DFT results

LaNiAg (Cmcm, #63) / DFT (r2SCAN) / calculated band gap Eg 0.0 eV
Ca₂(O₂)Br₂ (C2/m, #12) / hybrid DFT (HSE06) / calculated band gap Eg 4.5 eV
MoSi2-type OsAl₂ / hybrid DFT (HSE06) / calculated band gap Eg 1.0 eV
C₅H₄INO (P2₁/c, #14) / r2SCAN+rVV10 / calculated band gap Eg 2.8 eV
RbFeSi₃O₈ (P-1, #2) / r2SCAN+U / calculated band gap Eg 3.7 eV
AuSiP (R3m, #160) / hybrid DFT (HSE06) / calculated band gap Eg 1.4 eV
Co₂Pd₃Pt (C2/m, #12) / hybrid DFT (HSE06) / calculated band gap Eg 0.0 eV
EuI₂ (europous iodide) (Pbca, #61) / hybrid DFT (HSE06) / calculated band gap Eg 3.5 eV
Sc₄C₂PH (Cmcm, #63) / hybrid DFT (HSE06) / calculated band gap Eg 0.4 eV
MnNb₂Te₄ (C2/m, #12) / hybrid DFT (HSE06) / calculated band gap Eg 0.0 eV
La₂YMgC (P4/mmm, #123) / DFT (r2SCAN) / calculated band gap Eg 0.0 eV
CoPdBr₄ (C2/c, #15) / hybrid DFT (HSE06) / calculated band gap Eg 2.3 eV